{"formula": "GeSi₉", "sg": "I4̄, #82", "xc": "r²SCAN", "lattice parameter along the a axis [angstrom]": 8.633, "cell parameter along the c axis [angstrom]": 5.460, "D_calc [g/cc]": 2.656, "mean NN distance [angstrom]": 2.359}
{"formula": "3R-niobium disulphide", "sg": "R3m, #160", "case": "(0001) in-plane biaxial strain of +0.5%", "xc": "r²SCAN+D3(BJ)", "out-of-plane strain normal to (0001) [%]": -0.150}